Computed values

## orthorhombic EuMgAg (space group Pnma)
GGA-PBE results
bulk modulus: 37 GPa

## cubic Fr2CuIr(CN)6 (space group Fm-3m)
r2SCAN+rVV10 results
bulk modulus: 49 GPa

## rhombohedral TlEuS2 (space group R-3m)
r²SCAN results
bulk modulus: 42 GPa

## cubic KUO3 (space group Pm-3m)
r2SCAN+U results
bulk modulus: 146 GPa

## monoclinic SO3 (space group P2_1/c)
r2SCAN+rVV10 results
bulk modulus: 17 GPa

## rhombohedral Y2CuBr (space group R-3m)
r²SCAN results
bulk modulus: 44 GPa

## rhombohedral Na2BrCl (space group R-3m)
GGA-PBE results
bulk modulus: 21 GPa

## cubic CsICl2 (space group Pa-3)
r²SCAN results
bulk modulus: 8 GPa